crystal  system  functional  remark  result
gas-phase reaction WF3 → WF2 + F  -  ωB97M(2)//PBE0-D3(BJ)  spin-orbit coupling is treated only roughly; a ground state's spin is unsure  bond dissociation energy at 298 K (as an enthalpy) 516.9 kJ mol⁻¹
gas-phase reaction Ni(CO)3(NMe3) → Ni(CO)2(NMe3) + CO  -  ωB97M(2)//PBE0-D3(BJ)  this method missed its lab check  bond dissociation energy at 298 K (as an enthalpy) 141.9 kJ mol⁻¹
gas-phase reaction ReF3 → ReF2 + F  -  ωB97M-V//PBE0-D3(BJ)  -  bond dissociation energy at 298 K (as an enthalpy) 447.4 kJ mol⁻¹; Gibbs free energy of reaction at 298 K and 1 bar 409 kJ mol⁻¹; Gibbs free energy of reaction at 500 K and 1 bar 382 kJ mol⁻¹; Gibbs free energy of reaction at 700 K and 1 bar 356 kJ mol⁻¹
gas-phase reaction ZnCl(NH2) → Zn(NH2) + Cl  -  CCSD(T)//PBE0-D3(BJ)  -  bond dissociation energy at 298 K (as an enthalpy) 451.4 kJ mol⁻¹
gas-phase reaction Zr(NMe2)3(OH) → Zr(NMe2)2(OH) + NMe2  -  CCSD(T)//PBE0-D3(BJ)  not checked against measurements  bond dissociation energy at 298 K (as an enthalpy) 369.0 kJ mol⁻¹
gas-phase reaction NHI2 → NHI + I  -  ωB97M-V//PBE0-D3(BJ)  not checked against measurements  bond dissociation energy at 298 K (as an enthalpy) 127.2 kJ mol⁻¹; Gibbs free energy of reaction at 298 K and 1 bar 89 kJ mol⁻¹; Gibbs free energy of reaction at 500 K and 1 bar 63 kJ mol⁻¹; Gibbs free energy of reaction at 700 K and 1 bar 37 kJ mol⁻¹
the gas-phase reaction Hf(NMe2)3(acac) → Hf(NMe2)2(acac) + NMe2  acac: acetylacetonato  PBE0-D3(BJ)  not checked against measurements  bond dissociation energy at 298 K (as an enthalpy) 287.8 kJ mol⁻¹; entropy of reaction, ΔS$_{rxn}$ (T = 298 K, P = 1 bar) 201 J/(mol K)
gas-phase reaction BMe2Cl → BMe2 + Cl  -  ωB97M(2)//PBE0-D3(BJ)  not checked against measurements  bond dissociation energy at 298 K (as an enthalpy) 524.0 kJ mol⁻¹
gas-phase reaction BH2(SiMe3) → BH2 + SiMe3  -  ωB97M(2)//PBE0-D3(BJ)  not checked against measurements  bond dissociation energy at 298 K (as an enthalpy) 363.9 kJ mol⁻¹
gas-phase reaction Si(NMe2)3(dmae) → Si(NMe2)3 + dmae  dmae: 2-dimethylaminoethoxo  r2SCAN-D4//PBE0-D3(BJ)  not checked against measurements  bond dissociation energy at 298 K (as an enthalpy) 442.8 kJ mol⁻¹
gas-phase reaction InMe2(NMe2) → InMe(NMe2) + Me  -  CCSD(T)//PBE0-D3(BJ)  not checked against measurements  bond dissociation energy at 298 K (as an enthalpy) 268.3 kJ mol⁻¹
gas-phase reaction GeMe3(NEtMe) → GeMe2(NEtMe) + Me  -  ωB97M(2)//PBE0-D3(BJ)  -  bond dissociation energy at 298 K (as an enthalpy) 328.2 kJ mol⁻¹